Simulation summary

diamond cubic silicon (Fd$\bar{3}$m), N–O defect pair ($\mathrm{N_{i}}$–$\mathrm{O_{i}}$), spin-1/2 center with charge 0, near-Cs symmetry; DD-PBE0 on HSE06 geometries (remark: this charge is never the stable one); total spin-up minus spin-down population of the N atoms 0.02 electrons; total spin-up minus spin-down population of the O atoms 0.01 electrons; total spin-up minus spin-down population of the Si atoms 0.97 electrons
β-Si3N4 (P63/m), N on Si's site, charge -2, spin 1/2, about C1 symmetry; HSE06; total spin-up minus spin-down population of the N atoms 0.93 electrons; total spin-up minus spin-down population of the Si atoms 0.07 electrons
Si2N2O (Cmc21), Sn on Si's site, charge -1, spin 1/2, about C1 symmetry; r2SCAN on HSE06 geometries (remark: this charge is never the stable one); total spin-up minus spin-down population of the N atoms 0.30 electrons; total spin-up minus spin-down population of the O atoms 0.23 electrons; total spin-up minus spin-down population of the Si atoms 0.03 electrons; total spin-up minus spin-down population of the Sn atoms 0.43 electrons
wurtzite zinc(II) oxide, N–vacancy defect pair ($\mathrm{N_{O}}$–$\mathrm{V_{Zn}}$), charge state 0, total spin 1/2, approximate point group C1; PBEsol on HSE06 geometries (remark: this charge is never the stable one); total spin-up minus spin-down population of the N atoms 0.63 electrons; total spin-up minus spin-down population of the O atoms 0.30 electrons; total spin-up minus spin-down population of the Zn atoms 0.07 electrons